First-principles data

When InP containing 2×10¹⁴ Cd atoms/cm³ and strained by +0.6% is calculated with VASP (PBEsol) (remark: the next with an even envelope), the level spacing ΔE (ground to next level) is 24.7 meV.
When Ga-doped Si (1×10¹⁵ cm⁻³) at +0.4% strain is calculated with VASP (PBEsol) (remark: the next with an even envelope), the level spacing ΔE (ground to next level) is 27.0 meV.